First-principles data

We ran r²SCAN on cubic wolfram (W) (Pm-3n) (A15 structure, uniaxial tension along [100], all other stress components relaxed) (remark: past the first instability in r2SCAN) and found that its tensile Cauchy stress σ at a strain of 15% is 42.7 GPa, its tensile Cauchy stress σ at a strain of 17.5% is 45.0 GPa, its tensile Cauchy stress σ at a strain of 20% is 46.6 GPa, its tensile Cauchy stress σ at a strain of 22.5% is 47.7 GPa, its tensile Cauchy stress σ at a strain of 25% is 48.4 GPa and its tensile Cauchy stress σ at a strain of 27.5% is 48.8 GPa.
When the Sc–B complex ($\mathrm{Sc_{Al}}$–$\mathrm{B_{Al}}$) in wurtzite aluminium nitride (P6$_{3}$mc) (charge +1, spin 1/2, about Cs symmetry, nucleus: Al with 4 N at 1.86 to 1.89 Å, 1.89 Å from the atom with the most spin, mean of 2 alike) is calculated with r2SCAN on HSE06 geometries, the quadrupole coupling constant C$_{Q}$(²⁷Al) is -4.10 MHz and the net spin within the atom's Voronoi cell is -0.002 electrons.
When a Ga atom (bonded to 5 O; 3.81 Å from the defect) at an O vacancy with one H 2.4 Å away (charge -1; as H on metal; the missing O was bonded to 3 Ga; the metals nearest to the vacant site are Ga at 1.5 Å, Ga at 1.7 Å, Ga at 2.1 Å, Ga at 3.1 Å and Zn at 3.4 Å) in amorphous Ga-Zn oxide (Ga:Zn = 5:1) is calculated with HSE06 on r2SCAN geometries (remark: such values missed their lab check; a learned potential made the glass; metals trap two of the electrons), the ⁷¹Ga NMR quadrupolar coupling parameter C_Q is -20.2 MHz.
When the reaction Ru(CH2CHCHCH2)(PhEt)* → Ru(CH2CHCHCH2)* + PhEt* on Ru(0001) precovered with 10.1 H per nm² (1.59 nm² cell, PhEt: ethylbenzene) is calculated with rev-vdW-DF2 (remark: this method missed its lab check on clean surfaces' barriers; an adsorbate's ring lies on the surface, and has nearly left its metal; the search may have missed a lower arrangement of the layer), the barrier height from the adsorbed reactant to the transition state is 0.18 eV.
When N at the O position ($\mathrm{N_{O}}$) in zircon-type ZrSiO$_{4}$ (charge +3, spin 1, about C1 symmetry, nucleus: O with 1 N at 1.29 Å, 1 Si at 1.77 Å and 1 Zr at 2.71 Å, 1.29 Å from the atom with the most spin) is calculated with DD-PBE0 on HSE06 geometries (remark: this charge is never the stable one; a lower, rearranged state exists), the Fermi contact hyperfine coupling a$_{iso}$ of ¹⁷O is -18.0 MHz, the anisotropic part b of the ¹⁷O hyperfine interaction (A∥ = a$_{iso}$ + 2b) is 13.8 MHz, the eQV_zz/h at the ¹⁷O nucleus is -9.81 MHz and the net spin within the atom's Voronoi cell is 0.301 electrons.
When the aqueous cleavage of the Si-Si bond of SiH3-SiH3 (a cluster model of silicon) by water (4 further explicit waters, in pure water, associative path) is calculated with DLPNO-CCSD(T)/CBS//B3LYP-D4 plus ωB97M-V/SMD solvation (remark: this method missed its lab check; in ωB97M-V/SMD it lies below a neighboring minimum, so is no barrier from that side), the ΔG$_{TS1}$ vs. isolated reactants (Si–O bond making plus 2 H transfers, T = 25 °C) is 129.7 kJ/mol.
We ran r²SCAN on an O atom (bonded to 4 In; 3.29 Å from the defect) at interstitial H (charge -1; as a hydroxyl; nearest metals In at 2.6 Å, In at 2.7 Å, In at 2.7 Å, In at 3.0 Å and In at 3.1 Å) in amorphous oxide with a metal composition of In:Ga:Zn = 4:1:1 (remark: not checked against measurements; a learned potential made the glass; it may ionize in a larger cell; metals trap two of the electrons, and in HSE06 such forms are almost never as stable as charge +1; without the cell's charged background, about 0.2 eV higher per unit of positive charge; with the core hole its sign may differ) and found that its initial-state chemical shift of the O 1s binding energy from its mean in the defect-free film is -0.61 eV and its ΔE$_{B}$(O 1s, initial state) with respect to the same site in the defect-free cell is -0.02 eV.
We ran r²SCAN on an O atom (neighbours Ga at 1.89 Å (which has 3 O), Ga at 1.90 Å (4 O), Zn at 1.95 Å (4 O); 3.06 Å from the defect) at an O vacancy with one H 3.2 Å away (charge 0; as H on metal; the missing O was bonded to 2 Ga and 1 Zn; the metals nearest to the vacant site are Ga at 1.6 Å, Zn at 1.7 Å, Zn at 2.6 Å, Ga at 3.1 Å and Ga at 3.2 Å) in a-GaZnO (Ga:Zn = 1:1) (remark: not checked against measurements; a learned potential made the glass; this form is never the stable one in HSE06) and found that its isotropic component of the ¹⁷O hyperfine tensor is -38.2 MHz, its ¹⁷O hyperfine principal value (smallest in magnitude) is -28.0 MHz, its intermediate-magnitude principal component of the oxygen-17 hyperfine interaction is -28.1 MHz and its principal ¹⁷O HFCC (largest in magnitude) is -58.4 MHz.
When isolated Re adatom on an h-BN monolayer (adsorption only, no surface reaction) is calculated with HSE06+D3(BJ)//r2SCAN+rVV10 (remark: the same calculation in r2SCAN+rVV10 missed its lab check), the −E$_{ads}$, relative to the free atom (positive for stable adsorption) is 0.35 eV.
We ran HSE06-D3(BJ)//r2SCAN+rVV10 with a ωB97M-V cluster correction on the etch step (*N)3Si(NH2) + HF(g) → (*N)3SiF + NH3(g) (HF replacing NH2, with a neighbouring group of the surface as the proton's relay) on a-Si$_{3}$N$_{4}$ surface at coverages of 4.3 nm⁻² for NH$_{2}$ and 4.3 nm⁻² for NH (reacting Si initially has N nearest neighbors at 1.72, 1.75, 1.77 and 1.77 Å and loses its bond to the one at 1.72 Å, 1.16 nm² cell) (remark: not checked against measurements; its edge-sharing tetrahedra may be unusually reactive; one patch of a glass that a learned potential made; one site of one small amorphous model; the surface is metastable, as it has a lower form) and found that its E$_{rxn}$ (non-interacting products minus non-interacting reactants) is -1.00 eV, its energy change on forming the adsorbed products from the separated reactants is -1.23 eV and its desorption energy of the gas-phase product is 0.23 eV.
We ran r2SCAN ΔSCF on r2SCAN+rVV10 geometries on a surface Si atom (bonded to 3 Si, and to N of the adsorbate; 0.3 Å below the adsorbate-free surface's top heavy atom; one of 2 alike) beside intact adsorbed SiH2(NEt2)2 on bare Si(100), with buckled dimers (p(2×2)) (coverage 0.42 per nm²) (remark: its lab check passed, but had no case like this; partly dissociated, with a bond stretched by over 18%; at best metastable, as a reacted form is lower) and found that its Si 2p3/2 binding energy (referenced to the vacuum level of the adsorbate-free surface, calibrated to one measured line) is 104.70 eV, its XPS chemical shift of Si 2p3/2 from the substrate component is 0.45 eV, its initial-state Si 2p3/2 chemical shift referenced to the substrate signal is 0.35 eV and its core-hole screening contribution to the Si 2p3/2 BE shift relative to the substrate signal is 0.10 eV.
When the band of the Ga-O stretch of O bonded to Ga and Si (one mode per cell) at the reacting site after the step O-SiH2(NHtBu)* + H2O → O-SiH2(OH)* + tBuNH2 (earlier: SiH2(NHtBu)2 binds at O-H and loses NHtBu as tBuNH2) on InGaZnO$_{4}$ (amorphous, surface OH: 6.9 nm⁻²) (supercell cross-section 1.2 nm²) is calculated with rev-vdW-DF2 (remark: one small patch, and a learned potential made the glass; the product may have lower forms), the bond length averaged over the stretching bonds is 1.815 Å.
When Na at the Al position ($\mathrm{Na_{Al}}$) in α-aluminum(III) oxide (charge -1, spin 1/2, about C1 symmetry, nucleus: O with 3 Al at 1.87 to 1.96 Å and 1 Na at 2.10 Å, with the most spin) is calculated with HSE06, the smallest-magnitude principal value of the ¹⁷O hyperfine tensor is 53.7 MHz, the ¹⁷O HFC principal value A$_{ii}$ (second largest in magnitude) is 54.2 MHz, the ¹⁷O A-tensor eigenvalue of largest magnitude is -259 MHz and the core-polarisation term of the isotropic ¹⁷O HFCC is 87.5 MHz.
When the P-for-Mo substitution at the coincidence interface of Si-terminated 3C-SiC(111) on tetragonal MoSi$_{2}$(110) (A = 0.71 nm² per solute, coincidence lattice of 4:9 surface meshes, azimuthal rotation 0.1°, SiC strained by -2% and -2.3%) is calculated with PBEsol (remark: not checked against measurements; an idealized interface, with no sites tried inside the SiC), the E$_{seg}$ at the most stable segregation site, relative to a substitutional site in bulk MoSi$_{2}$ (negative if bound) is -2.91 eV.
We ran r²SCAN on an O atom (bonded to 2 Ga and 1 Zn; 2.94 Å from the defect) at interstitial H (charge +1; as a hydroxyl; nearest metals Ga at 2.4 Å, Zn at 2.6 Å, Zn at 2.6 Å, Ga at 2.8 Å and Zn at 3.1 Å) in amorphous In-Ga-Zn oxide (In:Ga:Zn = 1:3:6) (remark: such values missed their lab check; a learned potential made the glass) and found that its ¹⁷O quadrupole coupling constant (C_Q) is 4.24 MHz and its EFG tensor asymmetry is 0.68.
When O at the Σ5 (001) twist grain boundary in fcc Rh (one solute atom per 0.72 nm²) is calculated with r²SCAN (remark: this method missed its lab check), the min E$_{seg}$ vs. interstitial solute in bulk Rh (E$_{seg}$ < 0: segregation favored) is -1.34 eV.